tetragonal V5Fe in P4/mmm; HSE06; ΔH_f 0.07 eV per atom
cubic FrNbN2 in Fd-3m; HSE06; ΔH_f -0.80 eV per atom
Mg4S2SeTe in Cm; r²SCAN; ΔH_f -1.43 eV per atom
LaTi2InC in P4/mmm; GGA-PBEsol; ΔH_f -0.20 eV per atom
tetragonal Na4SSe in P4/mmm; mBEEF; ΔH_f -1.25 eV per atom
BePbGe2P4 in I-4; r2SCAN+D3(BJ) (remark: doubtful: it includes the strain energy of another functional's geometry); ΔH_f 0.07 eV per atom
trigonal LiNaAg2Se2 in P-3m1; LDA (remark: doubtful: it includes the strain energy of another functional's geometry); ΔH_f -0.59 eV per atom
Sb3GaAlN5 in R3m; WC (remark: doubtful: it includes the strain energy of another functional's geometry); ΔH_f -0.01 eV per atom
tetragonal Cd3ZnTe4 in P-4m2; LAK (remark: doubtful: it includes the strain energy of another functional's geometry); ΔH_f -0.59 eV per atom
rhombohedral MnFe2Co in R-3m; HSE06; ΔH_f 0.04 eV per atom
Y4PAsBi2 in P2/m; PET-OMat-S (machine-learned potential); ΔH_f -1.21 eV per atom
tetragonal SrIrSi in P4/nmm; r²SCAN; ΔH_f -0.82 eV per atom
triclinic Sn4S7O in P1; MS1 (remark: doubtful: it includes the strain energy of another functional's geometry); ΔH_f -0.41 eV per atom
orthorhombic BaPdSb2 in Cmcm; optPBE-vdW; ΔH_f -0.81 eV per atom
tetragonal MgNi2Al in P4/mmm; r2SCAN+rVV10; ΔH_f -0.40 eV per atom
trigonal NbZr5C6 in P-3m1; GGA-PBEsol; ΔH_f -0.89 eV per atom
rhombohedral Nb2Mn3Sn in R-3m; MACE-MPA-0 (machine-learned potential); ΔH_f -0.06 eV per atom
HfTi2S6 in C2/m; r2SCAN+D3(BJ); ΔH_f -1.68 eV per atom
trigonal KLiHgF6 in P312; AM05 (remark: doubtful: it includes the strain energy of another functional's geometry); ΔH_f -1.77 eV per atom
tetragonal V2MnRu2Ir in I4/mmm; GGA-PBEsol (remark: not the ground state); ΔH_f -0.19 eV per atom
BaSnV2O8 in P-3m1; r2SCAN+rVV10; ΔH_f -2.63 eV per atom
MgAg2GeSSe3 in Cm; GGA-PBEsol; ΔH_f -0.44 eV per atom
orthorhombic PdNiGeSi in Pmc21; SevenNet-0 (machine-learned potential) (remark: doubtful: it relaxed to a cell whose proportions differ from the given one's by over 8%); ΔH_f -0.45 eV per atom
tetragonal La2NiGaC in P4/mmm; LDA (remark: doubtful: it includes the strain energy of another functional's geometry); ΔH_f -0.25 eV per atom